Simulation summary

DFT (PBEsol) gives the (100) surface of B20 iron monosilicide (non-spin-polarized) an E_surf of 2.7 J/m^2.
r2SCAN meta-GGA predicts that the (102) surface of Al2SiTe in I-42d, tetragonal has an E_surf of 0.8 J/m^2.
r²SCAN+rVV10 gives the (001) surface of Zn2GeTe4 in I-42m an E_surf of 0.5 J/m^2.
r2SCAN meta-GGA gives the (331) surface of PdCu7 in Fm-3m, cubic an E_surf of 1.8 J/m^2.
r2SCAN meta-GGA predicts that the (10-14) surface of Ir2Ge3 in R-3c has an E_surf of 1.1 J/m^2.
DFT (PBEsol) gives the (041) surface of Ca2Au3Ga2 in Cmcm, orthorhombic an E_surf of 1.0 J/m^2.
r2SCAN meta-GGA gives the (103) surface of Ag2BeGeSe4 in I-4, tetragonal an E_surf of 0.4 J/m^2.
r2SCAN meta-GGA gives the (101) surface of LiBiF4 in I41/a an E_surf of 0.4 J/m^2.
r2SCAN meta-GGA predicts that the (010) surface of Na3Cd2Cl7 in Cmc21, orthorhombic has an E_surf of 0.3 J/m^2.
r2SCAN meta-GGA predicts that the (100) surface of HfTiW4 in F-43m has an E_surf of 3.3 J/m^2.
r2SCAN meta-GGA predicts that the (010) surface of AgCd2InS4 in Pmn21, orthorhombic has an E_surf of 0.4 J/m^2.
r2SCAN meta-GGA predicts that the (10-11) surface of HoMg2Co9 in R-3m, rhombohedral has an E_surf of 1.8 J/m^2.
r2SCAN meta-GGA predicts that the (3-2-12) surface of Sc2Zr5O13 in R3, rhombohedral has an E_surf of 1.1 J/m^2.
r²SCAN+rVV10 gives the (210) surface of zincblende indium monobismuthide an E_surf of 0.5 J/m^2.
r²SCAN+rVV10 predicts that the (112) surface of ordered Mg0.8Zn0.2Se in I-4, tetragonal has an E_surf of 0.8 J/m^2.
r2SCAN meta-GGA gives the (102) surface of MgHf2N3 in Pnma, orthorhombic an E_surf of 1.7 J/m^2.